Pt5SeZn [P4/mmm] by r2SCAN+rVV10 → density of states within about 0.2 eV of the Fermi energy 0.346 states/eV per atom
Ti3Zn [Pm-3n] by GGA-PBEsol → V/N 15.5 Å³ per atom